Computed values

interstitial H near the interface of nitrided SiO2 on the polar faces of 4H-SiC, 1.2 Å into the amorphous SiO2 from interface 2, the C face, (000-1), of 4H-SiC against nitrided SiO2, bonded to 1 N at charge +1, bonded to 1 O at charge -1; HISS (remark: one site in one model; the H stays a proton, with its electrons on the stack's own atoms; its depth differs with its charge; the same calculation in HSE06 missed its lab check); +1/-1 CTL referenced to the 4H-SiC VBM 2.47 eV